Compound & System & Method & Remark & Theoretical intrinsic coercivity from the steepest slope of the polarization-reversal path, forward [MV/cm] & Backward-switching intrinsic Ec, from the steepest gradient of the energy–polarization path [MV/cm] \\
\hline
holmium-doped ZrO2 in the polar Pca2_1 phase, Ho on 6.25% of cation sites with compensating V_O on 1.56% of O sites & stress-free, one quasi-random Zr30Ho2O63 cell, uniform polarization reversal through the tetragonal structure & DFT-LDA & the same calculation in r2SCAN+rVV10 missed its lab check; real films switch at far lower fields & 8.6 & 8.0 \\
wurtzite AlN with Mg on 8.33% of the cation sites and V on 4.17% of the cation sites & stress-free, one quasi-random Al42Mg4V2N48 cell, uniform polarization reversal through the layered hexagonal structure & r²SCAN & the same calculation in r2SCAN+rVV10 missed its lab check; real films switch at far lower fields & 26.5 & 26.7 \\
polar orthorhombic (Pca21) HfO2 with Y on 6.25% of the cation sites and compensating vacancies on 1.56% of the O sites & (111) film at +1% biaxial strain, one quasi-random Hf30Y2O63 cell, uniform polarization reversal with the polar and spacer layers swapping roles & r²SCAN & the same calculation in r2SCAN+rVV10 missed its lab check; another path to the same state is lower; real films switch at far lower fields & 13.9 & 12.2 \\
Cd-substituted wurtzite ZnO (25% cation-site substitution) & (0001) film at -1% biaxial strain, one quasi-random Zn36Cd12O48 cell, uniform polarization reversal through the layered hexagonal structure & r2SCAN+rVV10 & this method missed its lab check; real films switch at far lower fields & 44.5 & 42.0 \\
polar orthorhombic (Pca21) HfO2 with Ce on 12.5% of the cation sites & (001) film at 0% biaxial strain, one quasi-random Hf28Ce4O64 cell, uniform polarization reversal through the tetragonal structure & DFT-LDA & the same calculation in r2SCAN+rVV10 missed its lab check; real films switch at far lower fields & 12.9 & 12.3 \\
wurtzite GaN alloyed with Ca and Zr at 8.33% and 8.33% of the cation sites, respectively & (0001) film at -2% biaxial strain, one quasi-random Ga40Ca4Zr4N48 cell, uniform polarization reversal through the layered hexagonal structure & r2SCAN+rVV10 & this method missed its lab check; real films switch at far lower fields & 44.0 & 43.1 \\
wurtzite GaN alloyed with Sr and Ge at 4.17% and 4.17% of the cation sites, respectively & stress-free, one quasi-random Ga44Sr2Ge2N48 cell, uniform polarization reversal through the layered hexagonal structure & r²SCAN & the same calculation in r2SCAN+rVV10 missed its lab check; real films switch at far lower fields & 41.3 & 41.5 \\
polar orthorhombic (Pca21) HfO2 with Ag on 6.25% of the cation sites and compensating vacancies on 4.69% of the O sites & stress-free, one quasi-random Hf30Ag2O61 cell, uniform polarization reversal through the tetragonal structure & DFT-LDA & the same calculation in r2SCAN+rVV10 missed its lab check; the tetragonal structure is no minimum here, so the path may pass by others; real films switch at far lower fields & 9.4 & 5.7 \\